| Compound | Space group | System | Functional | Remark | Fermi contact term of the ¹¹⁹Sn hyperfine interaction [MHz] | ¹¹⁹Sn dipolar hyperfine coupling T (A∥ = a_iso + 2T) [MHz] |
|---|---|---|---|---|---|---|
| rutile SnO2 | P42/mnm | C on O's site, charge +3, spin 1/2, about C1 symmetry, nucleus: Sn with 4 O at 1.96 to 2.12 Å and 1 C at 2.18 Å, 2.18 Å from the atom with the most spin | PBEsol on HSE06 geometries | this charge is never the stable one; a lower, rearranged state exists; the isotropic part lacks core polarization | -2809 | -70.6 |